Compound	Space group	Case	Theory	Remark	Result	observed
alpha-Bi2Se3	-	2D form, 1-layer-thick film	HSE06@PBE	-	ionization energy 6.27 eV	-
K2NaAlF6	Fm-3m	neutral K vacancy, 40-atom cell	r²SCAN	-	cell spin magnetic moment 1 Bohr magnetons; largest on-site spin moment 0.040 Bohr magnetons	-
Cu3Al4	C2/m	neutral Al vacancy (next to 7 Al and 5 Cu), 35-atom cell	PBE	-	mean density of states in a window of roughly ±0.4 eV centred on E_F 0.351 states/eV per atom	-
In2SeS	R3m	-	PET-MAD-S 1.6+D3(BJ) (machine-learned potential)	-	mean atomic volume 27.7 Å^3/atom	-
Ga6PAs5	P3m1	-	LDA	doubtful: it includes the strain energy of another functional's geometry	formation energy -0.31 eV/atom	-
HfIr3	Pm-3m	-	PBE	-	mean density of states in a window of roughly ±0.2 eV centred on E_F 0.675 states/eV per atom; average electron speed at the Fermi level 5.080 10⁵ m/s	-
Mg2AlN2I	I-4m2	neutral magnesium on the aluminum site, calculated in a cell of 30 atoms	r²SCAN	-	average outward displacement of the defect's nearest neighbors 0.181 angstrom; maximum host-atom displacement Δr_max 0.184 angstrom	-
MgSiO3 (001)	C2/m	film thickness 11.1 Å	rigid-ion Morse (force field)	-	E_surf 1.60 J/m2	-
Ta4NbC5	R-3m	B substituting for C (site 2 of 3), 6.67% B	r²SCAN	-	length of lattice vector a 3.167 angstrom; cell length c 38.80 angstrom; per-atom volume change ΔV/V_0 0.540 %	-
W2Mo2Te3SSe4	Pm	-	revTPSS	-	electron effective mass 0.57 m_0	-
Pb3Sn2SeTe4 (100)	I4mm	film thickness 8.9 Å	PBEsol	-	electron affinity χ 4.11 eV	-
C54 TiSi2	Fddd	-	r²SCAN	-	mean density of states in a window of roughly ±0.4 eV centred on E_F 0.334 states/eV per atom	-
Si2GeC	P-4m2	-	PET-OMat-S (machine-learned potential)	-	mean atomic volume 15.3 Å^3/atom	-
Zr3MoC4	C2/m	(010) surface, 4.9 Å film	PBEsol	-	average nearest-neighbor distance 2.143 angstrom; slab thickness d between the centres of the outermost atoms 3.347 angstrom; shortest interatomic distance 2.008 angstrom	-
BaCdSbF (100)	P4/nmm	film thickness 4.6 Å	r²SCAN	-	electron affinity χ 2.69 eV	-
chalcopyrite MgSiN2	I-42d	-	PBEsol	-	length of lattice vector a 4.609 angstrom; cell length c 7.994 angstrom; ρ 3.146 g/cm³; average nearest-neighbor distance 1.840 angstrom; shortest interatomic distance 1.754 angstrom	MgSiN2 (Pna21): density = 3140 kg/m³ (ceramic, 300 K)
A-type Y2O3	P-3m1	-	PBE	-	formation energy -3.52 eV/atom	Y2O3 (Ia-3): formation enthalpy = -1906.7 kJ/mol
Zr6AlSn	Pm-3	neutral tin vacancy, calculated in a cell of 32 atoms	r²SCAN	-	mean density of states in a window of roughly ±0.4 eV centred on E_F 1.153 states/eV per atom	-
A-type Lu2O3 (0001)	P-3m1	film thickness 17.2 Å	HSE06@PBE	-	electron affinity χ 2.29 eV	Lu2O3 (Ia-3): electron affinity = 2 eV
Zr2Ti2Te7Se	-	2D form	PET-OMat-S (machine-learned potential)	-	mixing enthalpy ΔH_mix with respect to ZrTiSe4 and ZrTiTe4 in the same 2D structure 1.088 meV atom⁻¹	-
Mg3ZnO4	R-3m	-	PBE	-	length of lattice vector a 3.019 angstrom; cell length c 59.20 angstrom	-
GaBNSb (11-20)	P3m1	film thickness 8.6 Å	MS2	doubtful: it includes the strain energy of another functional's geometry	E_surf 0.26 J/m2	-
Nb2WMo (010)	Cmmm	film thickness 9.1 Å	PET-MAD-S 1.6 (machine-learned potential)	-	E_surf 2.62 J/m2	-
MoOS (110)	F-43m	film thickness 5.9 Å	HSE06	-	largest on-site spin moment 2.144 Bohr magnetons	-